First-principles data

Q: What does optB86b-vdW give for tetragonal MoO2?
A: The density of states at the Fermi level is 0.578 states/eV per atom, the spin polarisation near the Fermi level is 27.35 % and the largest spin moment on one atom is 1.690 μB.

Q: What does WC give for face-centered cubic Al?
A: The density of states at the Fermi level is 0.416 states/eV per atom, the mean Fermi velocity is 14.38 10⁵ m/s, the shear modulus (Hill average) is 31.02 GPa, the Young's modulus (Hill average) is 82.66 GPa, the elastic constant C11 is 116.9 GPa and the elastic constant C12 is 64.96 GPa.
When Al (Fm-3m) is measured, the shear modulus is 25 GPa (fcc, 298 K), the Young's modulus is 68 GPa (bonding wire), the C11 is 106.8 GPa (fcc, 298 K) and the C12 is 62 GPa (fcc, single crystal, 298 K).

Q: What does GGA-PBE give for tetragonal CSi3 in P-4m2 ([100], [001] shear strain component = +6.75%)?
A: The density of states at the Fermi level is 0.132 states/eV per atom, the energy relative to the unstrained cell is 23.64 meV/atom and the shear stress is 7.459 GPa.

Q: What does r²SCAN give for rhombohedral CoNi3Sn4 in R3?
A: The density of states at the Fermi level is 0.466 states/eV per atom.

Task: estimate the GGA-PBE result for orthorhombic ordered W0.5Mo0.5 in Cmmm (ε_biax = +2% in the (100) plane, all other strains zero).
Answer: density of states at the Fermi level 0.530 states/eV per atom, mean Fermi velocity 7.501 10⁵ m/s, energy relative to the unstrained cell 25.92 meV/atom and mean in-plane stress, positive in tension 12.36 GPa

Q: What does DFT-LDA give for orthorhombic Mo2AlNi in Pmm2 (at a pressure of 8 GPa)?
A: The density of states at the Fermi level is 1.061 states/eV per atom and the mean Fermi velocity is 2.438 10⁵ m/s.

Task: estimate the r²SCAN result for orthorhombic CuZnInSb2 in Pmmm (at a pressure of 1.5 GPa) (remark: doubtful).
Answer: density of states at the Fermi level 0.436 states/eV per atom

Task: estimate the GGA-PBE result for Cr2MoCN2 in Amm2.
Answer: density of states at the Fermi level 0.612 states/eV per atom

Q: What does DFT-LDA give for cubic CaGa5 in F-43m?
A: The density of states at the Fermi level is 0.593 states/eV per atom.

Q: What does WC give for VC in P63/mmc (started as NiAs type)?
A: The density of states at the Fermi level is 0.757 states/eV per atom and the mean Fermi velocity is 2.803 10⁵ m/s.

Q: What does GGA-PBEsol give for orthorhombic TiNbSe4 in Cmmm?
A: The density of states at the Fermi level is 0.515 states/eV per atom.

Task: estimate the PBE+D3(BJ) result for tetragonal PdPbBi in I4mm.
Answer: density of states at the Fermi level 0.413 states/eV per atom and mean Fermi velocity 8.747 10⁵ m/s